First-principles data

## Ca2MgO3 (P-3m1)
HSE results
calculated direct band gap: 6.01 eV

## Ti$_2$WPd (#123), $\mathrm{He_{i}}$
r²SCAN results
total magnetic moment of the cell with one extra He atom relative to the pristine cell: 0.00 μB